Calculated properties

| compound | space group | system | functional | remark | result |
|---|---|---|---|---|---|
| AlInP2 | No. 115 | iridium-on-aluminum substitution, in the growth that favours it most, with chemical potentials relative to the elements of -1.21 eV for Ir and -0.86 eV for Al | r²SCAN with HSE06 band edges | not checked against measurements | formation energy with Fermi level at valence band top (charge +2) 1.74 eV; formation energy with Fermi level at valence band top (charge -1) 4.07 eV; formation energy with Fermi level at valence band top (charge -2) 6.13 eV; formation energy with Fermi level at valence band top (charge -3) 8.86 eV |
| cristobalite-like GeSe2 | No. 122 | interstitial nickel, in the growth that favours it most, with chemical potentials relative to the elements of -0.45 eV for Ni | r²SCAN+rVV10 with HSE06 band edges | a lower state may be missing; not checked against measurements | formation energy with Fermi level at valence band top (charge +2) -0.49 eV; formation energy with Fermi level at valence band top (charge +1) -0.27 eV; formation energy with Fermi level at valence band top (charge 0) 1.08 eV; formation energy with Fermi level at valence band top (charge -1) 3.22 eV; formation energy with Fermi level in mid gap 0.92 eV |
| rhombohedral YOF | R-3m | P on O's site, with the pure elements as reservoirs | hybrid DFT (HSE06) | an unsure finite-size correction; not checked against measurements | formation energy with Fermi level at valence band top (charge +7) -12.30 eV |
| Si2CN4 | Aea2 | Al on C's site, with chemical potentials relative to the elements of -3.26 eV for Al and 0 eV for C | r²SCAN with HSE06 band edges | the host itself is unstable; the chemical potentials are unsure; not converged with the cell's size; an unsure finite-size correction; not checked against measurements | formation energy with Fermi level at valence band top (charge -3) 16.96 eV |
| Al3InP4 | No. 215 | strontium-on-aluminum substitution, an ordered alloy, in the growth that favours it most, with chemical potentials relative to the elements of -2.39 eV for Sr and -1.25 eV for Al | r²SCAN with HSE06 band edges | not converged with the cell's size; not checked against measurements | formation energy with Fermi level at valence band top (charge 0) 2.96 eV; formation energy with Fermi level at valence band top (charge -1) 3.71 eV; formation energy with Fermi level in mid gap 2.51 eV |
| ZnMgO2 | No. 26 | interstitial silver, an ordered alloy, in the growth that favours it most, with chemical potentials relative to the elements of 0 eV for Ag | r²SCAN with HSE06 band edges + a hydrogenic model with r²SCAN's band mass | a lower state may be missing; not checked against measurements | formation energy with Fermi level at valence band top (charge 0) 5.06 eV |
| α-CaF2 | - | phosphorus-on-calcium substitution, in the growth that favours it most, with chemical potentials relative to the elements of 0 eV for P and -5.93 eV for Ca | r²SCAN with HSE06 band edges | not checked against measurements | formation energy with Fermi level at valence band top (charge +1) -1.90 eV; formation energy with Fermi level in mid gap 2.82 eV |
| AlGa3P4 | No. 215 | interstitial platinum, an ordered alloy, in the growth that favours it most, with chemical potentials relative to the elements of -1.29 eV for Pt | r²SCAN with HSE06 band edges | a lower state may be missing; not checked against measurements | formation energy with Fermi level at valence band top (charge +2) 2.59 eV; formation energy with Fermi level at valence band top (charge +1) 2.60 eV; formation energy with Fermi level at valence band top (charge 0) 3.15 eV; formation energy with Fermi level at valence band top (charge -2) 7.76 eV; formation energy with Fermi level in mid gap 3.15 eV |
| t-ZrO2 | - | lithium-on-zirconium substitution, in the growth that favours it most, with chemical potentials relative to the elements of -2.75 eV for Li and -8.96 eV for Zr | r²SCAN with HSE06 band edges | not checked against measurements | formation energy with Fermi level at valence band top (charge +3) 0.49 eV; formation energy with Fermi level at valence band top (charge +2) 1.37 eV |
| hexagonal La2O3 | - | rhodium-on-lanthanum substitution, with the pure elements as reservoirs | hybrid DFT (HSE06) | a hybrid suits this metal reservoir poorly; not checked against measurements | formation energy with Fermi level at valence band top (charge +4) 3.65 eV |
| Al7BN8 | No. 8 | cobalt-on-boron substitution, an ordered alloy, in the growth that favours it most, with chemical potentials relative to the elements of 0 eV for Co and -1.72 eV for B | r²SCAN with HSE06 band edges | the host itself is unstable; the chemical potentials are unsure; not checked against measurements | formation energy with Fermi level at valence band top (charge +2) -1.16 eV; formation energy with Fermi level at valence band top (charge +1) -0.89 eV; formation energy with Fermi level at valence band top (charge 0) 0.00 eV; formation energy with Fermi level at valence band top (charge -1) 2.04 eV; formation energy with Fermi level at valence band top (charge -2) 6.80 eV; formation energy with Fermi level at valence band top (charge -3) 12.32 eV |
| ceria (CeO2) | - | vanadium-on-cerium substitution, in the growth that favours it most, with chemical potentials relative to the elements of -1.82 eV for V and -4.6 eV for Ce | r²SCAN with HSE06 band edges | not checked against measurements | formation energy with Fermi level at valence band top (charge +2) -1.12 eV; formation energy with Fermi level at valence band top (charge +1) -0.53 eV; formation energy with Fermi level at valence band top (charge -1) 5.21 eV; formation energy with Fermi level in mid gap 1.28 eV |
| Zn4SeS3 | No. 215 | tin-on-sulfur substitution, an ordered alloy, in the growth that favours it most, with chemical potentials relative to the elements of 0 eV for Sn and -1.97 eV for S | r²SCAN with HSE06 band edges | not checked against measurements | formation energy with Fermi level at valence band top (charge +2) 0.56 eV; formation energy with Fermi level at valence band top (charge +1) 1.30 eV; formation energy with Fermi level at valence band top (charge 0) 2.57 eV; formation energy with Fermi level at valence band top (charge -1) 4.76 eV; formation energy with Fermi level at valence band top (charge -2) 7.55 eV; formation energy with Fermi level in mid gap 2.57 eV |
| galena (PbS) | No. 225 | interstitial magnesium, in the growth that favours it most, with chemical potentials relative to the elements of -2.06 eV for Mg | r²SCAN+rVV10 with HSE06 band edges | a lower state may be missing; not checked against measurements | formation energy with Fermi level at valence band top (charge +2) 0.70 eV; formation energy with Fermi level in mid gap 1.51 eV |
| C | No. 227 | iodine at a substitutional site, in the growth that favours it most, with chemical potentials relative to the elements of -1.06 eV for I and 0.12 eV for C | r²SCAN with HSE06 band edges | not checked against measurements | formation energy with Fermi level at valence band top (charge +1) 21.94 eV; formation energy with Fermi level at valence band top (charge 0) 25.28 eV; formation energy with Fermi level in mid gap 24.59 eV |
| YAG (Al5Y3O12) | No. 230 | barium-on-aluminum substitution, on the 24d site with 4 O neighbours at a mean 1.77 Å, in the growth that favours it most, with chemical potentials relative to the elements of -5.18 eV for Ba and -6.85 eV for Al | r²SCAN with HSE06 band edges | not converged with the cell's size; not checked against measurements | formation energy with Fermi level at valence band top (charge +1) 4.02 eV |
| rock-salt PbSe | Fm-3m | interstitial Al, with chemical potentials relative to the elements of 0 eV for Al | r²SCAN+rVV10 with HSE06 band edges + a hydrogenic model with r²SCAN's band mass | a lower state may be missing; not checked against measurements | formation energy with Fermi level at valence band top (charge +2) -0.16 eV; formation energy with Fermi level at valence band top (charge +1) 0.55 eV; formation energy with Fermi level at valence band top (charge 0) 1.27 eV |
| CuAu-ordered GaAlAs2 | P-4m2 | Ni on Ga's site, an ordered alloy, in the growth that favours it most, with chemical potentials relative to the elements of -0.36 eV for Ni and -0.67 eV for Ga | r²SCAN with HSE06 band edges | not checked against measurements | formation energy with Fermi level at valence band top (charge 0) 1.57 eV; formation energy with Fermi level at valence band top (charge -1) 2.24 eV; formation energy with Fermi level at valence band top (charge -2) 3.83 eV; formation energy with Fermi level at valence band top (charge -3) 6.24 eV; formation energy with Fermi level in mid gap 1.31 eV |
| Mg3CdTe4 | P-43m | interstitial Ti, an ordered alloy, in the growth that favours it most, with chemical potentials relative to the elements of -0.69 eV for Ti | r²SCAN+rVV10 with HSE06 band edges | a lower state may be missing; an unsure finite-size correction; not checked against measurements | formation energy with Fermi level at valence band top (charge +3) -1.00 eV |
| Al3GaP4 | No. 215 | tellurium-on-phosphorus substitution, an ordered alloy, in the growth that favours it most, with chemical potentials relative to the elements of -0.24 eV for Te and -0.4 eV for P | r²SCAN with HSE06 band edges | not checked against measurements | formation energy with Fermi level at valence band top (charge +1) -0.62 eV; formation energy with Fermi level in mid gap 0.53 eV |
| Zn7MgSe8 | No. 216 | gadolinium-on-zinc substitution, an ordered alloy, on the 4b site with 4 Se neighbours at a mean 2.47 Å, with chemical potentials relative to the elements of 0 eV for Gd and 0 eV for Zn | r²SCAN with HSE06 band edges | the guest's 4f shell is frozen; not checked against measurements | formation energy with Fermi level at valence band top (charge +1) -3.21 eV; formation energy with Fermi level at valence band top (charge -1) 2.39 eV; formation energy with Fermi level in mid gap -1.96 eV |
| AlGa7As8 | No. 216 | silver-on-aluminum substitution, an ordered alloy, in the growth that favours it most, with chemical potentials relative to the elements of 0 eV for Ag and -1.25 eV for Al | r²SCAN with HSE06 band edges | not checked against measurements | formation energy with Fermi level at valence band top (charge -1) 2.04 eV; formation energy with Fermi level at valence band top (charge -2) 2.96 eV; formation energy with Fermi level in mid gap 1.30 eV |
| tetragonal MgF2 | - | interstitial platinum, with the pure elements as reservoirs | hybrid DFT (HSE06) | a lower state may be missing; a hybrid suits this metal reservoir poorly; not checked against measurements | formation energy with Fermi level at valence band top (charge 0) 7.21 eV; formation energy with Fermi level at valence band top (charge -2) 22.28 eV |
| GaAl7N8 | Cm | interstitial Pd, an ordered alloy, with the pure elements as reservoirs | hybrid DFT (HSE06) | a lower state may be missing; a hybrid suits this metal reservoir poorly; not checked against measurements | formation energy with Fermi level at valence band top (charge +3) 3.11 eV; formation energy with Fermi level at valence band top (charge +2) 3.36 eV; formation energy with Fermi level at valence band top (charge +1) 4.71 eV; formation energy with Fermi level at valence band top (charge -1) 11.32 eV; formation energy with Fermi level at valence band top (charge -2) 16.13 eV |